Calculated properties

[r²SCAN] SrMg4Pd (Pmma), H_{i}: single-atom hydrogen binding energy in the host = 0.47 eV, lattice volume expansion due to a single hydrogen interstitial = 0.8 Å³, M_tot(host cell + one H atom) − M_tot(host cell) = 0.00 Bohr magnetons
[PBEsol] Sc2MgO (R-3m), H_{i}: single-atom hydrogen binding energy in the host = 0.94 eV, lattice volume expansion due to a single hydrogen interstitial = 1.1 Å³, M_tot(host cell + one H atom) − M_tot(host cell) = 0.00 Bohr magnetons